{"formula": "Pr2Mn2O3Se2", "sg": "I4/mmm", "xc": "hybrid DFT (HSE06)", "remark": "4f levels left out", "computed energy band gap [eV]": 2.49}
{"formula": "Tl3Ce2YSe6", "sg": "C2/m", "xc": "hybrid DFT (HSE06)", "computed energy band gap [eV]": 1.93}
{"formula": "Ca4InGa", "sg": "C2/c", "xc": "DFT (r2SCAN)", "computed energy band gap [eV]": 0.00}
{"formula": "La6CoGe2S14", "sg": "P3", "xc": "hybrid DFT (HSE06)", "computed energy band gap [eV]": 2.80}
{"formula": "Ba3PN", "sg": "P63/mmc", "xc": "hybrid DFT (HSE06)", "computed energy band gap [eV]": 1.49}
{"formula": "SnP2O7", "sg": "P21/c", "xc": "DFT (r2SCAN)", "computed energy band gap [eV]": 5.06}
{"formula": "NiPtZn2", "sg": "I4/mmm", "xc": "DFT (r2SCAN)", "computed energy band gap [eV]": 0.00}
{"formula": "C18H22N4O4", "sg": "P-1", "xc": "r2SCAN+rVV10", "computed energy band gap [eV]": 1.99}